Calculated properties

Formula	Symmetry	Theory	Result
F8HgKPd2	P-1	r2SCAN	⟨V_Bader⟩(K) 18.3 Å³; ⟨V_Bader⟩(Hg) 17.9 Å³; ⟨V_Bader⟩(Pd) 16.0 Å³; ⟨V_Bader⟩(F) 14.0 Å³
Cu2IrMg3Y3	P-62m	r2SCAN	distance between the nearest magnesium and iridium atoms 2.73 angstrom; distance between the nearest magnesium and copper atoms 2.81 angstrom; distance between the nearest yttrium and iridium atoms 2.93 angstrom
ClF3Os	P-1	r2SCAN+rVV10	total magnetic moment per atom 0.00 Bohr magnetons per atom
Ga3Ge2O14SbSr3	P321	r2SCAN	mean atoms-in-molecules (AIM) charge on Sr 1.68 e; mean atoms-in-molecules (AIM) charge on Ga 1.97 e; mean atoms-in-molecules (AIM) charge on Ge 2.41 e; mean atoms-in-molecules (AIM) charge on Sb 3.08 e; mean atoms-in-molecules (AIM) charge on O -1.35 e
CaYZn2	Fm-3m	r2SCAN	bulk elastic modulus 52 GPa
Al3CuGe2Sc2Y	Amm2	r2SCAN	number of 4d electrons per yttrium atom in filled states 2.3; band center ε_4d − EF of occupied Y states -2.70 eV; number of 3d electrons per scandium atom in filled states 1.9; band center ε_3d − EF of occupied Sc states -2.11 eV; number of 3d electrons per copper atom in filled states 9.7; band center ε_3d − EF of occupied Cu states -4.09 eV
FeLaO3	P4mm	r2SCAN+U	number of 5d electrons per lanthanum atom in filled states 1.1; centroid of the occupied La 5d PDOS (E_VBM = 0) -3.27 eV; number of 4f electrons per lanthanum atom in filled states 0.2; centroid of the occupied La 4f PDOS (E_VBM = 0) -2.37 eV; number of 3d electrons per iron atom in filled states 5.7; centroid of the occupied Fe 3d PDOS (E_VBM = 0) -5.42 eV
Mo3NPd	Pm-3m	r2SCAN	CIELAB lightness L* 82; CIELAB a* -2; color parameter b* -4; colour coordinate C* (CIELAB) 4
Ca3Sn4Te8	C2/m	r2SCAN+rVV10	average volume per atom 33.1 Å³ per atom
Ni3Rb2S4	Fmmm	r2SCAN	bulk elastic modulus 29 GPa
Li4NiRuO6	C2	r2SCAN+U	Pugh ratio (K/G) 1.56; longitudinal speed of sound 6.79 km s⁻¹; shear wave velocity 3.99 km s⁻¹; average sound velocity 4.42 km s⁻¹; Debye characteristic temperature 641 K; amorphous limit of the lattice thermal conductivity 1.9 W/mK
O6Sr2UV	P21/c	r2SCAN+U shifted to the HSE06 gap	long-wavelength limit of the optical refractive index n∞ 2.05; ε∞ 4.21; index of refraction at 589 nm 2.11; birefringence in the long-wavelength limit 0.019; birefringence at 589 nm 0.018; reciprocal dispersive power 25
Cl13Mo6Na	P-1	r2SCAN+U+rVV10	bulk elastic modulus 18 GPa
La6NiTe2	P-62m	r2SCAN+rVV10	worst-axis ρ0λ 38.2 ×10⁻¹⁶ Ω m²; spin polarization of the current 9 %
CuGaTi2	P4/mmm	r2SCAN	average volume per atom 14.9 Å³ per atom
Ag2ScAlTe4	I-4	r2SCAN+rVV10	stiffness coefficient c16 -0.1 GPa
AlCrO6Y2	P21/c	r2SCAN+U shifted to the HSE06 gap	long-wavelength limit of the optical refractive index n∞ 1.98; ε∞ 3.94; index of refraction at 589 nm 2.01; birefringence in the long-wavelength limit 0.025; birefringence at 589 nm 0.027; reciprocal dispersive power 48
GePtS2Se	C2/m	r2SCAN+rVV10	distance between the nearest germanium and sulfur atoms 2.24 angstrom; distance between the nearest platinum and sulfur atoms 2.33 angstrom; distance between the nearest germanium and selenium atoms 2.39 angstrom
Al3CuTi2	R-3m	r2SCAN	Re(ε) at 633 nm -0.41; ε2 at 633 nm 20
Eu2H3I	P-3m1	r2SCAN	ab-plane effective electron mass 0.73 mₑ; electron effective mass me* along the c direction 0.48 mₑ
GaSc4SeTe2	P2/m	r2SCAN	worst-axis ρ0λ 30.8 ×10⁻¹⁶ Ω m²
AsSnV6	Pm-3	r2SCAN	N_3d(EF) of V in states/(eV·V atom) 0.95; N_5s(EF) of Sn in states/(eV·Sn atom) 0.007; N_5p(EF) of Sn in states/(eV·Sn atom) 0.11; N_4s(EF) of As in states/(eV·As atom) 0.005; N_4p(EF) of As in states/(eV·As atom) 0.044
Ru2Sc7Te2	Imm2	r2SCAN	distance between the nearest scandium and ruthenium atoms 2.62 angstrom; distance between the nearest scandium and tellurium atoms 2.91 angstrom
BiCaF6Tl	P-31c	r2SCAN	zz component of the Bi electric-field-gradient tensor in its principal axis system 14.2 ×10²¹ V/m²; EFG asymmetry (Bi) 0.00; Bi quadrupolar coupling magnitude 145 MHz; highest-frequency Bi NQR line 24.2 MHz; zz component of the F electric-field-gradient tensor in its principal axis system 4.44 ×10²¹ V/m²; EFG asymmetry (F) 0.35